Relaxed structures from a DFT study of a Si vacancy near the interface of SiO2 on 4H-SiC(1-100)

They can include metastable forms and reference structures, such as a clean host or a free molecule. Learned potentials proposed many of the starting structures, and made any amorphous part.

A periodic cell (C80H4O69Si111, charge -2), relaxed in r2SCAN:
264
Lattice="12.3112 0 0 0 10.0772 0 -0.1149 0.7693 25.09" pbc="T T T"
Si 7.627 5.166 0.189
Si 4.531 5.274 0.175
C 7.765 7.071 0.201
C 1.483 7.176 0.238
C 4.605 7.188 0.153
H 3.028 10.027 0.17
Si 1.475 5.285 0.312
Si 10.748 5.137 0.354
C 10.744 7.029 0.377
C 6.077 4.57 1.042
Si 6.097 2.685 1.136
Si 3.025 2.774 1.117
C 9.152 4.534 1.124
Si 3.051 7.756 1.128
Si 6.165 7.767 1.054
Si 12.292 2.643 1.165
Si 9.184 2.689 1.229
C 12.297 4.528 1.171
C 3.032 4.668 1.172
Si 9.216 7.753 1.203
Si 12.276 7.752 1.198
C 3.039 9.624 1.191
C 6.168 9.649 1.156
C 9.192 9.647 1.181
C 12.23 9.631 1.198
Si 1.498 0.187 2.049
Si 4.59 0.196 2.022
C 1.528 2.079 2.024
C 4.55 2.093 1.992
Si 7.665 0.182 2.097
Si 10.72 0.178 2.112
C 7.632 2.078 2.063
C 10.74 2.073 2.074
C 6.15 7.107 2.84
Si 3.039 5.24 2.941
Si 6.11 5.207 2.874
Si 9.179 5.202 2.921
C 3.046 7.128 2.896
C 9.208 7.098 2.941
C 12.275 7.092 2.947
Si 12.276 5.191 2.956
Si 1.51 2.695 3.82
Si 4.567 2.697 3.796
Si 7.65 2.693 3.833
Si 10.736 2.693 3.847
C 1.507 4.584 3.83
C 4.579 4.586 3.785
C 7.642 4.581 3.791
C 10.72 4.582 3.818
Si 1.51 7.736 3.82
Si 4.594 7.741 3.765
Si 7.668 7.724 3.81
C 1.497 9.626 3.819
C 4.592 9.63 3.793
C 7.668 9.612 3.843
Si 10.735 7.721 3.861
C 10.729 9.611 3.861
Si 3.047 0.17 4.706
Si 6.122 0.175 4.711
Si 12.276 0.175 4.738
C 3.042 2.066 4.691
C 6.107 2.065 4.678
C 9.193 2.067 4.721
C 12.279 2.072 4.705
Si 9.196 0.166 4.76
C 4.582 7.107 5.525
Si 1.493 5.213 5.615
Si 4.578 5.21 5.569
Si 7.653 5.21 5.586
Si 10.723 5.213 5.617
C 1.506 7.107 5.576
C 7.668 7.101 5.566
C 10.723 7.104 5.629
C 6.107 4.563 6.431
Si 6.121 7.73 6.415
Si 3.038 2.685 6.477
Si 6.119 2.678 6.461
Si 9.199 2.692 6.513
Si 12.266 2.696 6.495
C 3.044 4.576 6.474
C 9.186 4.585 6.49
C 12.261 4.583 6.492
Si -0.03 7.732 6.501
Si 3.048 7.723 6.46
Si 9.177 7.724 6.547
C 3.047 9.613 6.476
C 6.13 9.615 6.468
C 9.2 9.613 6.523
C 12.274 9.622 6.499
C 4.586 2.045 7.32
C 1.493 2.065 7.354
C 7.65 2.057 7.358
C 10.742 2.074 7.391
Si 1.503 10.245 7.389
Si 4.596 10.232 7.369
Si 7.662 10.239 7.411
Si 10.74 10.253 7.433
C 6.107 7.089 8.122
Si 6.098 5.198 8.199
C -0.034 7.12 8.243
C 3.048 7.094 8.223
Si 3.038 5.199 8.271
Si 9.182 5.215 8.303
Si 12.238 5.234 8.294
C 9.142 7.107 8.348
Si 1.476 2.686 9.137
Si 4.597 2.659 9.086
Si 7.656 2.687 9.143
C 4.595 4.537 9.123
C 1.478 4.578 9.139
C 7.607 4.571 9.084
Si 4.623 7.693 9.055
C 4.618 9.582 9.137
Si 10.73 2.714 9.196
C 10.71 4.589 9.201
Si 1.516 7.724 9.151
Si 7.522 7.743 9.18
Si 10.733 7.741 9.233
C 1.509 9.615 9.158
C 7.666 9.612 9.182
C 10.745 9.64 9.195
C 3.05 2.016 9.907
C 6.105 2.039 9.992
C 9.182 2.094 10.016
Si 3.077 10.193 10.018
C -0.021 2.095 10.107
Si 6.155 10.225 10.082
Si -0.032 10.261 10.099
Si 9.211 10.244 10.16
Si 7.488 5.214 10.83
C 4.927 6.988 10.755
C 6.729 7.001 10.816
Si 4.65 5.141 10.936
Si 1.489 5.249 10.911
C 1.674 7.127 10.922
C 10.934 7.097 10.868
Si 10.72 5.338 11.009
Si 3.045 2.671 11.605
C 3.037 4.556 11.716
C 9.063 4.672 11.742
Si 3.323 7.671 11.74
Si 6.07 2.639 11.762
Si 9.206 2.723 11.81
Si -0.008 7.762 11.776
C 3.152 9.537 11.802
Si -0.001 2.766 11.933
C 6.143 4.485 11.885
C -0.033 4.652 11.929
C 0.007 9.634 11.882
C 6.238 9.723 11.887
C 9.222 9.899 11.911
Si 6.732 7.969 12.344
C 1.629 2.022 12.64
C 4.512 2.064 12.595
C 7.615 2.205 12.724
C 10.767 2.15 12.75
Si 1.596 10.19 12.665
Si 4.638 10.263 12.703
Si 10.741 10.311 12.775
Si 7.756 10.444 12.793
O 8.669 5.027 13.131
O 3.409 6.874 13.183
O 0.016 7.128 13.305
O 8.129 7.722 13.283
Si 3.031 5.309 13.414
Si 7.141 4.517 13.515
Si 0.125 5.531 13.585
H 10.736 2.577 13.761
O 5.892 7.882 13.845
O 2.131 2.498 13.953
O 7.289 2.941 13.961
Si 3.773 2.751 14.11
H 4.547 9.921 14.129
O 1.61 5.257 14.179
O 1.728 9.717 14.219
O 4.022 4.375 14.32
O 10.829 9.844 14.382
O 7.569 9.965 14.392
Si 7.317 8.356 14.565
O 11.432 5.15 14.814
O 6.626 5.264 14.833
O 4.211 2.076 15.495
O 2.795 7.754 15.742
Si 1.76 9.014 15.655
Si 11.188 9.447 15.893
O 0.239 8.553 16.005
O 7.564 7.934 16.098
Si 11.375 4.742 16.364
Si 6.138 5.208 16.359
O 11.043 3.157 16.476
O 5.08 6.424 16.531
O 9.958 8.723 16.654
O 2.293 10.118 16.747
O 11.517 0.654 16.818
Si 3.991 7.556 16.825
Si 4.241 2.87 16.895
O 5.54 3.808 16.928
O 3.004 3.897 17.096
O 0.491 4.974 17.147
O 10.175 5.514 17.121
O 4.638 9.055 17.092
O 7.468 5.31 17.239
Si 8.524 8.421 17.325
Si 11.723 2.076 17.464
O 0.967 2.459 17.706
Si 3.605 10.193 17.7
Si 1.574 3.96 17.819
O 4.204 1.611 17.932
Si 8.829 5.582 18.014
O 7.787 9.706 18.045
O 3.245 7.159 18.224
O 8.7 7.181 18.401
O 11.07 2.185 18.939
O 8.907 4.407 19.16
O 3.21 9.654 19.188
O 1.854 4.355 19.365
Si 3.357 8.077 19.551
Si 8.037 10.263 19.565
O 9.616 9.863 19.664
O 7.899 1.84 19.832
O 4.847 7.837 20.131
Si 8.587 3.299 20.328
O 11.731 8.213 20.338
Si 11.311 2.206 20.536
O 2.124 7.671 20.494
O 7.042 9.368 20.545
Si 10.71 9.422 20.762
Si 1.241 4.375 20.854
O 0.229 3.127 21.02
O 0.426 5.777 21.026
O 11.571 0.691 21.069
O 9.937 2.842 21.107
Si 0.642 7.385 21.06
Si 6.124 8.103 21.081
O 6.946 6.707 21.235
O 7.795 4.213 21.444
O 2.465 4.175 21.93
O 9.717 8.995 21.955
Si 7.811 5.681 22.162
O 9.256 6.449 22.337
O 5.48 8.33 22.54
O 0.616 7.907 22.575
Si 9.396 7.907 23.072
O 2.929 8.97 23.123
Si 2.747 4.516 23.488
Si 4.467 8.926 23.625
O 4.098 5.424 23.747
O 7.318 5.489 23.705
Si 1.399 8.792 23.658
O 0.763 10.306 23.69
O 4.965 10.492 23.734
O 7.646 0.894 23.857
O 10.489 0.865 23.892
O 1.454 5.423 23.894
O 8.012 8.245 23.896
H 10.689 5.499 24.03
O 10.67 8.127 24.051
Si 11.976 1.032 24.577
Si 6.171 1.111 24.559
Si 9.067 1.199 24.61
O 2.857 3.26 24.551
O 5.96 2.722 24.739
O -0.101 2.652 24.767
O 9.077 2.822 24.812

A periodic cell (C80H4O69Si111, charge +2), relaxed in r2SCAN:
264
Lattice="12.3112 0 0 0 10.0772 0 -0.1149 0.7693 25.09" pbc="T T T"
Si 7.632 5.171 0.183
Si 4.539 5.283 0.167
C 7.768 7.076 0.206
C 1.502 7.189 0.238
C 4.617 7.197 0.154
H 3.047 10.036 0.172
Si 10.759 5.15 0.344
Si 1.491 5.299 0.309
C 10.75 7.042 0.369
Si 6.173 7.78 1.05
Si 6.106 2.7 1.136
Si 3.038 2.791 1.118
C 9.163 4.549 1.131
C 6.085 4.584 1.057
Si 3.069 7.769 1.121
Si -0.006 2.659 1.155
Si 9.194 2.705 1.224
C -0.001 4.544 1.176
C 3.047 4.683 1.186
Si 9.222 7.766 1.193
Si 12.291 7.768 1.174
C 3.054 9.638 1.197
C 12.244 9.646 1.192
C 6.178 9.663 1.16
C 9.201 9.661 1.178
Si 1.508 0.203 2.031
Si 4.604 0.213 2.014
C 1.538 2.095 2.032
C 4.562 2.111 2.009
Si 7.675 0.198 2.083
Si 10.732 0.194 2.087
C 7.643 2.095 2.074
C 10.752 2.089 2.075
Si 6.122 5.226 2.872
Si 9.19 5.221 2.911
Si 12.293 5.209 2.942
Si 3.059 5.259 2.942
C 3.07 7.147 2.921
C 6.163 7.126 2.862
C 12.296 7.11 2.944
C 9.218 7.117 2.953
Si 1.524 2.714 3.808
Si 4.582 2.72 3.794
Si 7.66 2.717 3.827
Si 10.75 2.712 3.83
C 1.523 4.603 3.841
C 4.599 4.611 3.813
C 7.655 4.605 3.811
C 10.737 4.599 3.821
Si 7.678 7.747 3.811
Si 10.757 7.741 3.827
Si 1.527 7.756 3.809
Si 4.62 7.763 3.779
C 1.51 9.643 3.821
C 4.606 9.651 3.806
C 7.677 9.634 3.851
C 10.743 9.629 3.855
Si -0.023 0.193 4.708
Si 3.057 0.194 4.687
Si 6.131 0.2 4.7
Si 9.211 0.192 4.726
C -0.021 2.087 4.712
C 3.054 2.089 4.702
C 6.122 2.094 4.702
C 9.208 2.09 4.728
Si 1.52 5.232 5.603
Si 4.603 5.239 5.582
Si 7.669 5.237 5.586
Si 10.745 5.232 5.59
C 1.53 7.127 5.602
C 4.621 7.136 5.585
C 7.688 7.129 5.613
C 10.757 7.123 5.618
Si -0.025 2.707 6.473
Si 3.051 2.714 6.463
Si 6.128 2.723 6.461
Si 9.212 2.718 6.491
C 3.064 4.605 6.498
C 6.134 4.61 6.487
C 9.213 4.609 6.499
C 12.277 4.596 6.494
Si -0.011 7.75 6.472
Si 3.076 7.753 6.468
Si 6.155 7.762 6.482
Si 9.228 7.758 6.496
C -0.026 9.634 6.498
C 3.054 9.64 6.478
C 6.137 9.649 6.486
C 9.214 9.642 6.514
C 4.594 2.093 7.337
Si 4.591 10.276 7.345
C 1.503 2.083 7.358
C 7.668 2.11 7.376
C 10.754 2.087 7.404
Si 1.514 10.268 7.36
Si 7.668 10.291 7.36
Si 10.753 10.263 7.38
Si -0.023 5.216 8.258
Si 3.069 5.229 8.273
Si 6.135 5.244 8.251
Si 9.211 5.237 8.267
C 0.007 7.109 8.264
C 3.088 7.125 8.268
C 6.181 7.137 8.286
C 9.248 7.13 8.334
Si 1.495 2.696 9.117
Si 4.59 2.723 9.081
Si 7.662 2.73 9.144
C 1.5 4.584 9.145
Si 1.547 7.746 9.128
Si 4.636 7.754 9.135
C 4.591 9.634 9.125
C 7.66 9.667 9.14
Si 10.756 2.687 9.182
C 4.618 4.611 9.185
C 7.672 4.644 9.155
C 10.734 4.601 9.202
Si 10.819 7.745 9.153
Si 7.705 7.806 9.176
C 1.5 9.63 9.152
C 10.753 9.623 9.196
C 3.052 2.06 9.923
C 6.105 2.1 9.98
C 9.197 2.062 10.05
Si 3.051 10.243 10.002
Si 9.187 10.241 10.033
Si 6.105 10.298 9.991
C -0.014 2.086 10.104
Si -0.024 10.27 10.067
Si 1.499 5.216 10.902
Si 7.671 5.304 10.908
C 1.526 7.107 10.915
C 4.67 7.13 10.927
Si 4.646 5.233 10.992
Si 10.756 5.163 10.986
C 7.781 7.306 11.059
Si 3.019 2.71 11.619
Si 6.048 2.718 11.724
Si -0.051 7.729 11.679
Si 9.22 2.693 11.797
C 3.029 4.602 11.759
C 9.146 4.638 11.83
Si 3.103 7.718 11.778
C 9.111 9.507 11.823
C 3.042 9.582 11.788
C 12.229 9.578 11.848
C 6.079 9.724 11.775
Si -0.038 2.698 11.916
C -0.045 4.614 11.908
C 6.226 4.597 11.889
Si 6.085 7.869 11.88
C 8.648 8.103 11.998
C 4.493 2.133 12.613
C 7.603 2.157 12.631
C 1.586 2.037 12.651
C 10.7 2.003 12.708
Si 1.529 10.19 12.695
Si 4.532 10.324 12.671
Si 7.551 10.374 12.695
Si 10.705 10.18 12.807
O 11.933 7.045 13.126
O 8.73 4.951 13.192
O 3.291 6.959 13.225
O 8.749 7.675 13.259
Si 2.95 5.379 13.458
O 6.249 7.55 13.507
Si 7.163 4.463 13.56
Si -0.016 5.501 13.581
H 10.641 2.359 13.749
O 2.067 2.534 13.945
O 7.338 2.844 13.895
O 1.487 5.39 14.135
H 4.58 9.85 14.068
Si 3.711 2.806 14.153
O 1.683 9.67 14.211
O 7.537 9.774 14.209
O 3.923 4.435 14.356
Si 7.513 8.152 14.368
O 10.766 9.726 14.362
O 11.332 5.067 14.784
O 6.63 5.139 14.877
O 4.16 2.086 15.492
O 2.791 7.717 15.735
Si 1.75 8.965 15.676
O 7.683 7.802 15.908
O 0.223 8.464 15.936
Si 11.185 9.37 15.91
O 11.002 3.079 16.443
Si 11.312 4.665 16.367
Si 6.094 5.155 16.415
O 5.078 6.415 16.464
O 9.959 8.648 16.632
O 11.541 0.611 16.738
O 2.26 10.079 16.742
Si 3.975 7.517 16.849
Si 4.172 2.835 16.939
O 5.475 3.766 16.951
O 2.945 3.874 17.092
O 0.438 4.926 17.098
O 10.104 5.447 17.076
O 4.605 9.023 17.089
O 7.417 5.257 17.276
Si 8.511 8.339 17.276
Si 11.698 2.018 17.458
O 0.934 2.426 17.686
Si 3.562 10.135 17.733
Si 1.516 3.935 17.833
O 4.142 1.561 17.937
Si 8.794 5.51 18.033
O 7.76 9.625 17.952
O 3.234 7.09 18.222
O 8.66 7.122 18.356
O 11.036 2.1 18.916
O 8.898 4.339 19.156
O 3.155 9.573 19.193
O 1.78 4.349 19.364
Si 8.011 10.191 19.503
Si 3.315 7.994 19.575
O 9.584 9.762 19.599
O 7.888 1.771 19.782
O 4.804 7.763 20.145
Si 8.561 3.227 20.33
O 11.675 8.128 20.348
Si 11.287 2.133 20.524
O 2.068 7.575 20.48
O 7.004 9.297 20.459
Si 10.663 9.354 20.736
Si 1.195 4.329 20.875
O 0.209 3.054 20.997
O 11.538 10.691 21.033
O 9.913 2.765 21.094
O 0.366 5.715 21.083
Si 0.591 7.322 21.083
Si 6.103 8.05 21.064
O 6.929 6.658 21.23
O 7.792 4.167 21.443
O 2.435 4.14 21.937
O 9.657 8.984 21.939
Si 7.801 5.64 22.161
O 9.236 6.429 22.352
O 5.495 8.333 22.528
O 0.607 7.899 22.581
Si 9.368 7.897 23.066
O 2.94 8.958 23.109
Si 2.749 4.506 23.481
Si 1.409 8.794 23.638
Si 4.479 8.929 23.607
O 7.311 5.468 23.714
O 0.779 10.311 23.685
O 4.969 10.495 23.738
O 4.1 5.419 23.752
O 7.652 0.906 23.856
O 10.501 0.878 23.886
O 1.466 5.422 23.905
O 7.994 8.251 23.907
H 10.701 5.494 24.027
O 10.646 8.136 24.044
Si 6.176 1.123 24.547
Si 11.991 1.045 24.556
Si 9.076 1.214 24.592
O 2.866 3.264 24.567
O -0.086 2.664 24.768
O 5.965 2.732 24.75
O 9.086 2.835 24.816

A periodic cell (C80H4O69Si111, charge +2), relaxed in r2SCAN:
264
Lattice="12.3112 0 0 0 10.0772 0 -0.1149 0.7693 25.09" pbc="T T T"
C 4.591 7.204 0.143
Si 7.607 5.171 0.177
Si 4.515 5.291 0.173
C 7.743 7.077 0.194
C 1.477 7.194 0.23
H 3.01 10.044 0.178
Si 10.734 5.152 0.339
Si 1.466 5.304 0.307
C 10.726 7.045 0.359
Si 6.144 7.784 1.041
Si 6.077 2.704 1.134
Si 3.01 2.795 1.127
C 6.059 4.588 1.054
C 9.137 4.551 1.124
Si 3.04 7.775 1.119
Si 9.168 2.708 1.218
Si 12.279 2.663 1.153
C 12.285 4.548 1.171
C 3.018 4.689 1.188
Si 9.196 7.768 1.183
Si 12.266 7.771 1.168
C 3.022 9.643 1.201
C 12.216 9.649 1.19
C 6.148 9.667 1.158
C 9.175 9.664 1.175
Si 1.475 0.206 2.039
Si 4.572 0.216 2.015
C 1.508 2.099 2.036
C 4.534 2.114 2.01
Si 7.646 0.201 2.079
Si 10.705 0.197 2.086
C 7.616 2.097 2.066
C 10.726 2.091 2.071
Si 6.088 5.23 2.867
Si 9.16 5.223 2.903
Si 12.263 5.213 2.938
Si 3.023 5.264 2.944
C 6.123 7.129 2.851
C 9.186 7.12 2.942
C 12.266 7.114 2.937
C 3.03 7.152 2.922
Si 1.488 2.719 3.813
Si 4.547 2.723 3.794
Si 7.629 2.718 3.818
Si 10.721 2.715 3.826
C 1.487 4.609 3.846
C 4.562 4.614 3.809
C 7.623 4.605 3.798
C 10.707 4.602 3.813
Si 7.639 7.748 3.793
Si 10.728 7.744 3.819
Si 1.487 7.76 3.819
Si 4.579 7.766 3.778
C 1.469 9.647 3.832
C 7.646 9.636 3.845
C 4.566 9.653 3.807
C 10.713 9.632 3.854
Si 3.016 0.197 4.694
Si 6.097 0.199 4.693
Si 9.181 0.195 4.721
Si 12.247 0.197 4.727
C 3.017 2.093 4.705
C 6.089 2.092 4.69
C 9.178 2.09 4.716
C 12.256 2.094 4.72
Si 1.476 5.239 5.611
Si 4.559 5.239 5.577
Si 7.632 5.237 5.569
Si 10.713 5.236 5.581
C 1.477 7.134 5.621
C 4.567 7.136 5.586
C 7.639 7.129 5.581
C 10.723 7.127 5.602
Si 6.093 2.716 6.446
Si 3.01 2.719 6.465
Si 9.182 2.715 6.478
Si 12.248 2.719 6.482
C 3.021 4.609 6.501
C 6.094 4.604 6.464
C 9.179 4.603 6.473
C 12.238 4.61 6.506
Si 3.023 7.755 6.485
Si 6.11 7.757 6.463
Si 9.181 7.756 6.453
Si 12.243 7.755 6.505
C 3.003 9.643 6.488
C 6.096 9.643 6.475
C 9.183 9.643 6.506
C 12.234 9.642 6.53
C 4.556 2.089 7.325
C 7.636 2.089 7.349
Si 4.55 10.272 7.334
Si 7.636 10.274 7.343
C 1.464 2.093 7.375
C 10.72 2.099 7.409
Si 1.465 10.276 7.385
Si 10.698 10.281 7.419
Si 6.09 5.233 8.22
Si 9.184 5.234 8.233
C 9.188 7.128 8.231
Si 3.02 5.235 8.278
Si 12.234 5.24 8.28
C 3.022 7.131 8.295
C 6.129 7.125 8.262
C 12.224 7.136 8.319
Si 1.46 2.713 9.134
Si 4.557 2.717 9.065
Si 7.627 2.717 9.099
C 7.633 4.606 9.083
Si 4.596 7.743 9.136
Si 7.687 7.756 9.109
C 4.545 9.623 9.108
C 7.627 9.635 9.123
Si 10.725 2.725 9.178
C 1.455 4.604 9.165
C 4.579 4.605 9.165
C 10.695 4.619 9.216
Si 1.466 7.759 9.174
Si 10.661 7.761 9.17
C 1.446 9.646 9.191
C 10.673 9.647 9.27
C 3.024 2.062 9.928
C 6.077 2.073 9.941
Si 6.071 10.268 9.943
C 9.169 2.112 10.021
Si 3.026 10.245 10.003
C 12.26 2.114 10.141
Si 9.081 10.311 10.1
Si 12.234 10.293 10.114
Si 7.649 5.188 10.821
Si 1.458 5.252 10.925
C 4.69 7.123 10.935
Si 4.627 5.228 10.966
Si 10.679 5.232 11.011
C 1.442 7.149 10.973
C 7.847 7.15 10.958
C 10.506 7.18 11.017
Si 3.03 2.716 11.622
Si 6.043 2.69 11.679
C 9.156 7.389 11.671
C 6.141 9.669 11.713
Si 9.19 2.694 11.776
C 3.014 4.607 11.751
C 6.197 4.562 11.83
C 9.11 4.559 11.803
Si 3.102 7.707 11.784
Si 6.234 7.809 11.799
C 3.088 9.578 11.79
Si -0.011 2.783 11.934
C 12.228 4.673 11.943
Si 12.17 7.758 11.873
C -0.05 9.632 11.946
Si 7.719 10.379 12.385
C 4.515 2.105 12.601
C 7.597 2.138 12.573
C 1.608 2.057 12.684
Si 1.628 10.221 12.722
Si 4.617 10.291 12.651
C 10.706 2.111 12.792
O 9.174 7.622 12.968
Si 11.113 10.448 13.102
O 8.659 4.985 13.154
O 3.287 6.941 13.23
O 12.119 7.101 13.364
O 6.562 7.52 13.411
Si 7.119 4.432 13.499
Si 2.974 5.354 13.459
Si 0.039 5.506 13.65
H 10.573 2.585 13.778
O 7.319 2.811 13.844
O 8.087 9.697 13.828
O 2.125 2.514 13.982
H 4.69 9.815 14.05
Si 7.908 8.106 14.103
Si 3.773 2.789 14.163
O 1.538 5.29 14.182
O 1.783 9.687 14.235
O 3.966 4.418 14.34
O 11.016 9.859 14.568
O 11.374 5.034 14.836
O 6.495 5.113 14.771
O 4.269 2.112 15.512
O 3.035 7.76 15.709
O 8.012 7.847 15.675
Si 1.958 8.977 15.689
O 0.453 8.453 16.04
Si 11.415 9.337 16.106
O 11.189 3.002 16.443
Si 11.46 4.605 16.407
Si 6.224 5.13 16.365
O 5.294 6.439 16.594
O 10.176 8.562 16.721
O 2.468 10.114 16.723
O 7.705 5.139 16.939
Si 4.151 7.531 16.892
O 11.72 0.532 17
Si 4.319 2.837 16.971
O 5.616 3.778 16.999
O 0.605 4.881 17.079
O 3.091 3.862 17.177
O 10.323 5.372 17.233
Si 8.643 8.301 17.181
O 4.782 9.024 17.183
Si 11.841 2.013 17.557
O 1.075 2.405 17.796
Si 3.724 10.146 17.773
Si 1.652 3.921 17.887
O 7.869 9.578 17.855
O 4.327 1.561 17.968
Si 8.885 5.443 17.967
O 3.282 7.115 18.194
O 8.645 7.053 18.235
O 11.091 2.203 18.955
O 8.818 4.315 19.128
O 3.227 9.589 19.207
O 1.835 4.367 19.416
Si 8.036 10.157 19.43
Si 3.331 7.998 19.565
O 9.61 9.761 19.575
O 7.893 1.737 19.733
O 4.8 7.721 20.156
Si 8.531 3.204 20.312
O 11.678 8.146 20.335
O 2.056 7.596 20.435
O 7.008 9.261 20.363
Si 11.285 2.167 20.569
Si 10.664 9.365 20.736
Si 1.204 4.344 20.907
Si 6.108 8.046 21.046
O 11.525 10.711 21.044
O 9.882 2.768 21.097
O 0.201 3.085 21.059
O 0.374 5.733 21.083
Si 0.593 7.339 21.068
O 6.926 6.655 21.233
O 7.766 4.151 21.429
O 9.643 8.972 21.919
O 2.445 4.142 21.957
Si 7.789 5.623 22.156
O 9.225 6.415 22.346
O 5.502 8.382 22.503
O 0.605 7.914 22.564
Si 9.354 7.888 23.053
O 2.927 8.963 23.095
Si 2.739 4.509 23.5
Si 1.397 8.804 23.633
Si 4.466 8.939 23.591
O 7.296 5.457 23.709
O 0.76 10.318 23.684
O 4.939 10.508 23.738
O 4.087 5.422 23.76
O 7.625 0.908 23.856
O 10.478 0.878 23.883
O 1.449 5.425 23.904
O 7.979 8.246 23.893
H 10.679 5.493 24.024
O 10.632 8.133 24.031
Si 6.149 1.13 24.548
Si 11.968 1.048 24.556
Si 9.052 1.215 24.59
O 2.845 3.264 24.578
O 5.938 2.739 24.748
O -0.11 2.668 24.766
O 9.063 2.837 24.81
